Computed values

We ran r²SCAN+rVV10 on the reaction SiCl2(g) + CH3* → CH2(SiHCl2)* (insertion in a surface bond) at a surface Si atom on otherwise hydrogen-terminated 4H-SiC(11-20) surface (one C neighbour carrying H, 1.07 nm² slab cell) and found that its final length of the Si-C bond formed in the reaction is 1.85 Å and its final length of the Si-H bond formed in the reaction is 1.47 Å.